compound; space group; functional; remark; energy of mixing from CdZnSiO4 and MgZnSiO4 in the P2/m structure [meV/atom]
MgCdZn2Si2O8; Pm; WC; doubtful: it includes the strain energy of another functional's geometry; 6.219